compound & space group & system & functional & remark & result \\
\hline
AlN & - & N$_{i}$-Y$_{Al}$, +1 charge state, S = 1, near-C1 symmetry & PBEsol on HSE06 geometries & such values missed their lab check; not corrected for spin contamination & axial ZFS D$_{SS}$ from the spin-spin interaction alone 17757 MHz; spin-spin ZFS parameter abs(E$_{SS}$) 223 MHz \\
(0001) face of wurtzite-structure ZnO after hydroxylation, carrying 5.6 OH bridges per nm² & - & C atom (bonded to H, O and 2 C) of intact adsorbed iPrOH, at a coverage of 0.92/nm² & PBEsol ΔSCF on r²SCAN+rVV10 geometries & the slab has an unscreened polarization field; the slab's own field lowers the top's lines by roughly 0.2 eV against the substrate's; at best metastable, as a reacted form is lower; a bond of the surface opens & C 1s core-level binding energy (CLBE, from the surface's pre-adsorption vacuum level, aligned to one measured peak) 290.05 eV \\
amorphous In-Zn oxide (In:Zn = 5:1) & - & O atom (bonded to 2 In and 2 Zn; 3.45 Å from the defect) at interstitial H (charge -1; as a hydroxyl; nearest metals Zn at 2.2 Å, In at 2.4 Å, In at 2.5 Å, In at 2.7 Å and In at 3.1 Å) & r2SCAN & such values missed their lab check; a learned potential made the glass; the structure isn't a minimum in HSE06; it may ionize in a larger cell; metals trap two of the electrons, and in HSE06 such forms are almost never as stable as charge +1; includes a lasting rearrangement of the glass & C_Q(¹⁷O) 2.45 MHz; quadrupolar asymmetry parameter η$_{Q}$ 0.56 \\
4H-SiC & P6$_{3}$mc & C$_{i}$-C$_{Si}$, 4H polytype, charge +1, spin 1/2, on the quasi-cubic site of Si, about Cs symmetry, nucleus: Si with 4 C at 1.87 to 1.89 Å, 2.75 Å from the atom with the most spin, mean of 2 alike & HSE06 & the isotropic part lacks core polarization & A$_{iso}$(²⁹Si) -58.4 MHz; anisotropic ²⁹Si hyperfine constant b (A∥ = a + 2b) -4.95 MHz \\
reaction Co(acac)3* → Co(acac)2* + acac* on Si-terminated CoSi2(111) precovered with 6.1 H per nm² & - & 1.49 nm² cell, acac: acetylacetonate & rev-vdW-DF2 & this method missed its lab check on clean surfaces' barriers; DFT didn't follow the whole path; the clean surface's value is doubtful & change in transition-state energy from the clean surface, with both energies relative to the gas 0.41 eV \\
otherwise clean GaP(001)-(2×4) with mixed dimers & - & reaction H2(g) + Cl* → H* + HCl(g) (exchange with a surface group; the molecule's H atom bonds to the surface group's Cl atom, and the rest of the molecule stays on the surface) at a surface Ga atom, a neighbouring P is H-terminated, 2.36 nm² supercell & r²SCAN+rVV10 & not checked against measurements & intrinsic activation energy (adsorbed state to transition state) 1.16 eV; relative energy of the TS (separated reactants = 0) 1.11 eV; barrier for the reverse step from an intermediate 0.35 eV \\
amorphous InGaZnO$_{4}$ with 6.9 OH groups/nm² & - & N atom (in C8H23N2Si; bonded to H, 2 C and Si; donating an H bond to O) of reacted SiH2(NEt2)2 (turned into C8H23N2Si (with H from the slab, on Ga and O)), at a coverage of 0.43/nm² & HSE06 ΔSCF on r²SCAN+rVV10 geometries & its lab check passed, but had no case like this; one small patch, and a learned potential made the glass; the surface is metastable, as it has a lower form; other products may be lower & N 1s core-level binding energy (CLBE, from the surface's pre-adsorption vacuum level, aligned to one measured peak) 404.50 eV \\
bare tetragonal SrTiO3(001), SrO-ended & - & ordered monolayer of the phosphonic acid C12H27O3P (R-PO(OH)2 → RPO3H* + H*, R = dodecyl, H* on a surface anion), grafting density 2.2 molecules/nm², 2 per simulation cell & optB88-vdW on rev-vdW-DF2 geometries & this kind of calculation missed its lab check; such changes were mostly too negative; protons moved, so the layer isn't quite the equation's product; includes a rearrangement of the surface & work function shift relative to the uncoated surface, from the vacuum potential step in the absence of band bending 1.92 eV \\
HfN & Fm$\bar{3}$m & Ir diffusion by exchange with a vacancy, replacing hafnium, with a hafnium-site vacancy as its partner & r2SCAN & - & iridium Bader net charge in the minimum-energy state -0.14 e; m_Ir, lowest-energy state 0 μB; defect-induced volume change upon relaxation, lowest-energy state 3.2 Å^3; minimum Ir-N distance in the ground state 1.99 angstrom \\
dication [Ce(C$_{6}$H$_{4}$NO$_{2}$)(H$_{2}$O)$_{7}$]²⁺ in water & - & capped square antiprismatic, doublet, ligand bound by 1 carboxyl O and 1 ring N; ligand, in any protonation state: picolinate & B3LYP-D4/C-PCM with no outer waters & - & maximum harmonic frequency ω$_{max}$ 3846 1/cm \\
Cd adatom on free-standing O-doped 1H-WS$_{2}$ monolayer (one upper-face S replaced by O) & - & - & rev-vdW-DF2 on r²SCAN+rVV10 geometries & not checked against measurements & activation energy for passing through the sheet from above, starting from the landing site 8.67 eV; ΔE‡ for upward passage through the sheet, relative to the landing site on the lower face 8.56 eV \\
elementary step CF$_{2}$C(O)CHC(CF$_{3}$)O* → CF$_{3}$C(O)CHC(CF)O* + F* on the Al/Cu-terminated η2-CuAl(001) surface, with cell axes ordered b < c < a & - & - & RPBE//rev-vdW-DF2 & not checked against measurements & reaction energy relative to isolated adsorbed species, without coadsorbate interactions -1.72 eV \\
zinc-blende InP & F-43m & Sn on In's site next to a vacancy of In, in its lowest form at each charge & DD-r²SCAN & - & (2−/−) thermodynamic transition level above the valence band edge 0.75 eV; ∂(ε(-1/-2) − E$_{VBM}$)/∂P -30 meV/GPa; d[E$_{C}$ − ε(-1/-2)]/dP 118 meV/GPa \\
amorphous gallium zinc oxide with an atomic Ga:Zn ratio of 2:1 & - & O atom (bonded to 2 Ga and 1 Zn; 2.56 Å from the defect) at an O vacancy with one H 2.8 Å away (charge -1; as H on metal; the missing O was bonded to 2 Ga and 1 Zn; the metals nearest to the vacant site are Ga at 1.5 Å, Ga at 1.5 Å, Zn at 2.6 Å, Ga at 3.5 Å and Zn at 3.5 Å) & HSE06 on r²SCAN geometries & such values missed their lab check; a learned potential made the glass; metals trap two of the electrons & C_Q(¹⁷O) 5.11 MHz \\
hydroxylated ZrO$_{2}$ (monoclinic) ($\bar{1}$11), 4.5 bridging OH/nm^2 & - & reaction O-H* + Ta(NtBu)(NEt2)3 → O-Ta(NtBu)(NEt2)2* + HNEt2 (first ligand exchange), surface cell area 1.33 nm² & r²SCAN+rVV10 & not checked against measurements & pre-reaction adsorption energy, negative when bound -1.50 eV; overall reaction energy, from separated reactants to separated products -2.21 eV; overall reaction energy at the best site found, separated reactants to separated products -2.66 eV; reaction energy to the adsorbed product state, referenced to the separated reactants, before desorption -2.58 eV; energy of desorption of the gaseous product 0.37 eV \\
ZrSiO$_{4}$ & I4$_{1}$/amd & point defect C$_{Zr}$ & HSE06 & - & shortest C–O bond length, q = +4 1.27 angstrom; C displacement from the ideal lattice site, charge state +4 1.50 angstrom; shortest C–O bond length, q = +3 1.27 angstrom; C displacement from the ideal lattice site, charge state +3 1.54 angstrom; shortest C–O bond length, q = +2 1.28 angstrom; C displacement from the ideal lattice site, charge state +2 1.48 angstrom \\